DFT results

Task: estimate the HSE06 (relaxed in HSE06) result for a substitutional nitrogen impurity (N_O) in amorphous InGaZnO4 prepared by melt quenching at 3 K/ps (O site with Zn–O = 1.98 Å and In–O = 2.15, 2.17, 2.19 Å before defect formation) (remark: a learned potential made the glass; not checked against measurements, and a related check on crystals missed; one site in one model).
Answer: reaction energy of filling the O vacancy (negative if favourable) (from ½N2, charge 0 when empty and -1 when filled, Fermi level at the conduction band minimum) 0.29 eV and reaction energy of filling the O vacancy (negative if favourable) (from ½N2, charge +2 when empty and -1 when filled, Fermi level at the conduction band minimum) 0.80 eV